{"compound": "hcp hafnium", "space_group": "P6₃/mmc, #194", "method": "DFT (PBEsol)", "density of states within about 0.2 eV of the Fermi energy [states/eV per atom]": 0.795, "average band velocity magnitude at E_F [10⁵ m/s]": 3.969}
{"compound": "rhombohedral AgIr₈La₃", "space_group": "R3m, #160", "system": "+0.75% biaxial strain in the (0001) plane", "method": "PET-MAD-S 1.6 (machine-learned potential)", "total energy per atom referenced to zero strain [meV/atom]": 1.751, "average in-plane stress (tensile positive) [GPa]": 1.974}
{"compound": "trigonal CdNiO₂", "space_group": "P3m1, #156", "method": "DFT-LDA", "remark": "doubtful", "density of states within about 0.2 eV of the Fermi energy [states/eV per atom]": 0.606}
{"compound": "trigonal CdS₂Zn", "space_group": "P3m1, #156", "method": "PW91", "direction-averaged hole mass m_h (harmonic mean) [m₀]": 0.404}
{"compound": "hexagonal CoMnSSe", "space_group": "P6̄m2, #187", "method": "DFT (PBE)", "remark": "doubtful", "density of states within about 0.4 eV of the Fermi energy [states/eV per atom]": 0.880, "near-E_F spin polarization [%]": 6.75, "maximum spin magnetic moment on a single atom [Bohr magnetons]": 3.759}
{"compound": "tetragonal NbO₆Pb₂Zr", "space_group": "I4mm, #107", "method": "MACE-MPA-0 (machine-learned potential)", "remark": "without LO-TO splitting", "ω_max(Γ) [cm-1]": 699}
{"compound": "TiWSiGe", "space_group": "Pmm2", "method": "DFT (r2SCAN)", "density of states within about 0.2 eV of the Fermi energy [states/eV per atom]": 0.393}
{"compound": "NbMoSe4", "space_group": "Cm", "system": "+1.5% uniaxial strain along [100]", "method": "GFN1-xTB (tight binding)", "average volume per atom [Å^3/atom]": 18.5}
{"compound": "rhombohedral CGe₄Si₅", "space_group": "R3m, #160", "system": "+2% biaxial strain in the (0001) plane", "method": "SevenNet-0 (machine-learned potential)", "average volume per atom [Å^3/atom]": 20.0}
{"compound": "hexagonal S₄VW", "space_group": "P6̄m2, #187", "system": "+1% uniaxial strain along [1-100], other dimensions held", "method": "PBE+D3(BJ)", "magnetic moment per atom [μB/atom]": 0.13}
{"compound": "BaSrTi2O6", "space_group": "P4/mmm", "system": "+1.2% uniaxial strain along [100]", "method": "DFT (PBE)", "computed band gap E_g [eV]": 1.79, "measured": "Ba0.5Sr0.5TiO3 (alloy, Pm-3m): optical gap 3.05 eV (film, spin-coated at 5500 rpm on Si, annealed at 850 C, Tauc plot from reflectance)"}
{"compound": "tetragonal Ge₂PbSi", "space_group": "P4̄m2, #115", "method": "MACE-MPA-0 (machine-learned potential)", "elastic modulus C44 [GPa]": 19.69, "Poisson's ratio (Voigt–Reuss–Hill average)": 0.327, "longitudinal sound speed in the polycrystalline material [km/s]": 3.249, "transverse wave speed c_T in a polycrystalline solid [km/s]": 1.647, "θ_D from elastic constants [K]": 185.1}